Simulation summary

crystal  symmetry  system  method  O–Al nearest-neighbour bond length for charge +1 [Å]  off-center distance of the O dopant, charge state +1 [Å]  O–Al nearest-neighbour bond length for charge -1 [Å]  off-center distance of the O dopant, charge state -1 [Å]
ordered In₀.₅Al₀.₅P  P-4m2  O_{P}  HSE06 hybrid DFT  1.79  0.53  1.76  0.96